{"compound": "low-cristobalite SiO₂(101) carrying 4.9 single (Q³) SiOH groups per 100 Å²", "system": "reaction O-Zr(C5H5)(NMe2)(OH)* + H2O → O-Zr(C5H5)(OH)2* + HNMe2 (co-reactant's ligand exchange; following O-H* + ZrCp(NMe2)3 → O-Zr(C5H5)(NMe2)2* + HNMe2 and then O-Zr(C5H5)(NMe2)2* + H2O → O-Zr(C5H5)(NMe2)(OH)* + HNMe2; the grafted Zr is bonded to one O of the surface), simulation box cross-sectional area: 1.63 nm2", "method": "RPBE//r2SCAN+rVV10", "remark": "not checked against measurements", "binding energy of the reactant to the surface (negative if bound) [eV]": -0.24, "reaction energy from separated reactants to separated products [eV]": -0.90, "E(adsorbed products before desorption) − E(separated reactants) [eV]": -0.69, "desorption energy of the gaseous byproduct [eV]": -0.21}